Simulation summary

The etch step Cl2(g) → Cl (on a further Ge) + Cl (on a further Ge), with the surface's Ge-Ge and Ge-Ge parted, and Ge-F formed (the first reaction of Cl2 near the Ge-Ge back bond of (*Ge)GeF3; once the site has reacted with 2 F2) on Ge(111) whose top-layer Ge atoms each carry one F (1.25 nm² cell) was studied in r2SCAN+rVV10 (remark: a ligand bridges two atoms, which the equation doesn't show; an adsorbed atom starts beneath the surface), where its change in zero-point energy from the separated reactants to the product equals 0.02 eV.

A Cr<sub>Hf</sub> center in ordered Hf<sub>0.5</sub>Zr<sub>0.5</sub>O<sub>2</sub> (No. 7) (polar orthorhombic phase, Hf and Zr in alternate (001) planes, charge -1, spin 3/2, about C1 symmetry, nucleus: O with 1 Cr at 2.00 Å, 1 Hf at 2.03 Å and 1 Zr at 2.15 Å, 2.0 Å from the atom with the most spin) was studied in DD-PBE0 on HSE06 geometries, where its isotropic hyperfine interaction with the oxygen-17 nucleus equals 2.73 MHz, its A<sub>dip</sub>(¹⁷O) (A∥ = A<sub>iso</sub> + 2A_dip) equals 1.42 MHz and its atomic spin population (Voronoi partitioning) equals 0.012 electrons.

A Nb<sub>Mg</sub> center in cubic ordered Mg<sub>0.75</sub>Cd<sub>0.25</sub>Te (No. 215) (an ordered alloy) was studied in DD-RSH-CAM, where its most positive stable charge equals 2 e.

The etch step NF3(g) → 2 F (each on 1 Zr) + F (on 2 Zr) + N (on 1 O), which forms NO, with the surface's Zr-O and Zr-O parted, where the NO is held as a cation (NF3 breaking its N-F bond) on bare m-ZrO<sub>2</sub>(-111) surface (1.33 nm² cell) was studied in HSE06-D3(BJ)//r2SCAN+rVV10 (remark: not checked against measurements), where its activation barrier relative to the adsorbed state equals 0.63 eV, its transition-state energy relative to the separated reactants equals 0.25 eV, its backward reaction barrier equals 5.36 eV and its largest cumulative energy rise between any state and a later one on the reaction pathway equals 0.63 eV.

Within RPBE on r2SCAN geometries, Ni solute in hexagonal MoP (No. 187) (rich limits set by the pure elements or spontaneous vacancies, ignoring other compounds) (remark: the same calculation in r2SCAN missed its lab check; this route is in doubt) is found to have an activation energy for P-vacancy-mediated diffusion at equilibrium under Mo-rich conditions, referenced to the most stable site of 3.27 eV and an equilibrium activation energy Q for diffusion via P vacancies in the P-rich limit, measured from its lowest-energy site of 6.65 eV.

Within optB88-vdW//rev-vdW-DF2, the reaction CH3CH2I* → C2H5* + I* on Rh(111) precovered with 1.9 (MeCp) per nm² (1.57 nm² cell) (remark: the same calculation in rev-vdW-DF2 missed its lab check on clean surfaces' barriers) is found to have a forward activation barrier from the adsorbed reactant of 0.35 eV and a reverse activation energy relative to the separately adsorbed products of 1.68 eV.

Within r2SCAN with HSE06 band edges, a Cl<sub>i</sub> center in orthorhombic ordered Mg<sub>0.5</sub>Zn<sub>0.5</sub>O (No. 26) (an ordered alloy) (remark: a lower state may be missing; a further charge may be stable; the guest may have taken a host atom's site) is found to have a most positive stable charge of 1 e and a lowest stable charge state of -1 e.

Zn<sub>Al</sub>-Ga<sub>Al</sub> in wurtzite AlN (charge 0, spin 1/2, about Cs symmetry, nucleus: Al with 4 N at 1.87 to 1.90 Å, 1.9 Å from the atom with the most spin) was studied in PBEsol on HSE06 geometries, where its e²qQ/h of ²⁷Al equals 4.17 MHz and its atomic spin population (Voronoi partitioning) equals -0.001 electrons.

The recoil ejection of Cu from the surface of bare Cu(110) slab (kick 50° from the outward normal at a random open azimuth to the Cu atom, which has 7 Cu-Cu bonds to the surface and is outermost, 0.72 nm² cell at 0 K) was studied in r2SCAN molecular dynamics (remark: not checked against measurements; may be off, as the trajectory didn't conserve energy well), where its estimated residual outward kinetic energy of Cu after escape, for a recoil energy of 10.89 eV equals 0.01 eV.

A Ba<sub>Bi</sub> center in paraguanajuatite (Bi<sub>2</sub>Se<sub>3</sub>) (with the pure elements as reservoirs) was studied in rev-vdW-DF2 with HSE06 band edges (remark: not checked against measurements), where its formation energy (E<sub>F</sub> = E<sub>g</sub>/2) equals -2.58 eV and its defect charge state q (E<sub>F</sub> at midgap) equals -1 e.

Within r2SCAN+rVV10, La/Cl co-substituted anatase TiO<sub>2</sub> with 1 La on the Ti sublattice and 1 Cl on the O sublattice per 16 f.u. (lowest arrangement found, stress-free, space group P1, the ideal anatase cell's axes a ≤ b) (remark: not checked against measurements; includes local shifts around the defects) is found to have a site-averaged Ti polar displacement δ<sub>a</sub> of 0.009 angstrom, a site-averaged Ti polar displacement δ<sub>b</sub> of 0.046 angstrom and an average c-axis polar displacement of titanium atoms of 0.058 angstrom.

Within TASK on r2SCAN geometries, GaAs (F-43m) with F on 3.12% of the As sites (6.9×10²⁰ cm⁻³) (periodic array of neutral dopants, at the undoped r2SCAN lattice, site symmetry mm2, no spin-orbit coupling) (remark: not checked against measurements; one dopant per cell can't show mixed charge states) is found to have a number of free carriers each dopant contributes to the host bands of 0.00.

Within rev-vdW-DF2, solid Li2(hmds)2(C4H10O)2 (C4H10O has SMILES CCOCC) (molecular crystal, space group P-4n2, 2 formula units per primitive cell) (remark: this method missed its lab check on differences between like compounds; melting and decomposition are ignored; this method overstates metal-organics' vapor pressures, on average over tenfold; a very soft mode may overstate the entropy and pressure; this functional's sublimation energies depend on the pseudopotentials) is found to have a base-10 logarithm of the vapor pressure in Pa at 25 °C of -7.2, a base-10 logarithm of the vapor pressure in Pa at 125 °C of -0.5, a base-10 logarithm of the vapor pressure in Pa at 175 °C of 1.7, a base-10 logarithm of the vapor pressure in Pa at 225 °C of 3.4 and a T<sub>subl</sub> at p<sub>sat</sub> = 1 Torr of 460 K.

Within ωB97X-D3(BJ), the reaction IrCl(CO)<sub>3</sub>(g) + Si<sub>2</sub>Cl<sub>6</sub>(g) → Ir(SiCl<sub>3</sub>)(CO)<sub>3</sub>(g) + SiCl<sub>4</sub>(g) is found to have a TS entropy at 298 K and 1 bar relative to separated reactants (singlet pathway, step 2 of 2) of -204.1 J/(mol K) and a zero-point part of the activation enthalpy with respect to the separated reactants in step 2 of the 2-step singlet mechanism of 1.9 kJ mol⁻¹.

Within hybrid DFT (HSE06), a B<sub>N</sub> center in hexagonal BN (net spin 0 μB at charge 0 and 1 μB at charge -1) is found to have an acceptor level (0/−1) above E<sub>v</sub> of 3.37 eV and an acceptor level (0/−1) below E<sub>c</sub> of 2.18 eV.

Within DD-r2SCAN, an Ag<sub>Mg</sub> center in rock-salt MgO (net spin 2 μB at charge +1 and 1 μB at charge 0) (remark: such barriers missed their lab check, and real ones can be far lower) is found to have a classical barrier for hole capture at charge state 0 (configuration-coordinate diagram) of 0.49 eV and a Marcus-theory energy barrier to hole capture, initial charge 0 of 0.36 eV.

The reaction O-H* + SiH3(NsBu2) → O-SiH3* + HNsBu2 (first ligand exchange; NsBu2 = di-sec-butylamido) on a-SiO<sub>2</sub> at a surface coverage of 4.1 OH/nm² (1.45 nm² cell) was studied in transition-state theory on rev-vdW-DF2//r2SCAN+rVV10 (remark: r2SCAN+rVV10 missed its lab check on barriers; one patch of a glass that a learned potential made; the products lie above the transition state), where its lg(k/s⁻¹) from an intermediate at 100 °C equals 11.1, its lg(k/s⁻¹) from an intermediate at 200 °C equals 11.5, its lg(k/s⁻¹) from an intermediate at 300 °C equals 11.7 and its lg(k/s⁻¹) from an intermediate at 400 °C equals 11.9.

interstitial B in the Nb(110) subsurface (1.6 B atoms/nm², most stable site up to 2.15 Å deep) was studied in BEEF-vdW on rescaled rev-vdW-DF2 geometries (remark: the same calculation in rev-vdW-DF2 missed its lab check on pure metals), where its reaction energy ΔE for BH<sub>3</sub>(g) → absorbed B + 3/2 H<sub>2</sub>(g) (ΔE < 0 exothermic) equals -0.99 eV and its ΔE relative to on-surface B equals -0.30 eV.

An Ir<sub>In</sub> center in monoclinic ordered In<sub>0.125</sub>Al<sub>0.875</sub>N (No. 8) (an ordered alloy) was studied in DD-RSH-CAM (remark: spin-orbit coupling matters here, and is left out; less sure for a partly filled d or f shell), where its double donor level (+2/+1) above E<sub>v</sub> equals 2.04 eV, its double donor level (+2/+1) below E<sub>c</sub> equals 3.18 eV, its donor level (+1/0) above E<sub>v</sub> equals 2.72 eV, its donor level (+1/0) below E<sub>c</sub> equals 2.50 eV, its acceptor level (0/−1) above E<sub>v</sub> equals 3.39 eV and its acceptor level (0/−1) below E<sub>c</sub> equals 1.83 eV.

Within hybrid DFT (HSE06), a B<sub>P</sub> center in cubic ordered In<sub>0.25</sub>Al<sub>0.75</sub>P (No. 215) (an ordered alloy) (remark: a charge may not be stable; the host's gap may be too narrow) is found to have a donor level (+1/0) above E<sub>v</sub> of 0.06 eV and a donor level (+1/0) below E<sub>c</sub> of 2.34 eV.

Within r2SCAN with a full core hole, an O atom (neighbours In at 2.08 Å (which has 6 O), In at 2.09 Å (6 O), In at 2.14 Å (6 O)) in amorphous 2:3:1 indium-gallium-zinc oxide (defect-free, quenched sample 7, 1 eV broadening, energy scale calibrated to ZnO's measured peak) (remark: not checked against measurements; a learned potential made the glass) is found to have an absolute height of the 1st of 2 peaks in the oxygen K-edge absorption spectrum of 1.34 Mb and an absolute height of the 2nd of 2 peaks in the oxygen K-edge absorption spectrum of 0.76 Mb.

Within hybrid DFT (HSE06), La on Hf's site next to a vacancy of O in HfO2 (Pca21) (charge 0, spin 1/2, on the O site with 3 Hf at a mean 2.10 Å, about C1 symmetry, nucleus: Hf with 6 O at 2.04 to 2.20 Å, with the most spin) (remark: the electron may be partly the host's own) is found to have an atomic spin population (Voronoi partitioning) of 0.265 electrons, a spin-up minus spin-down s occupation in the atom's PAW sphere of 0.005 electrons, an atomic p spin population ρ<sub>p</sub> (PAW sphere) of 0.007 electrons and an integrated d spin density inside the atomic PAW sphere of 0.118 electrons.

Within DFT (r2SCAN), an In atom (neighbours O at 2.14, 2.18, 2.20, 2.21, 2.27 and 2.27 Å; nearest metal Ga at 2.99 Å) in amorphous 3:2:1 indium-gallium-zinc oxide (defect-free, quenched sample 7) (remark: not checked against measurements; a learned potential made the glass) is found to have an In 1s binding energy shift in the initial-state approximation, relative to the In mean in the pristine film of -0.24 eV.

Within HSE06 on r2SCAN+rVV10 geometries, polar o-HfO<sub>2</sub> with 6.25% of the cations replaced by Ce ((001) film at +3% biaxial strain, one quasi-random Hf30Ce2O64 cell, uniform polarization reversal with oxygen crossing the cation planes, through Pbcm) is found to have a calculated E<sub>gap</sub> (at the transition state) of 3.3 eV.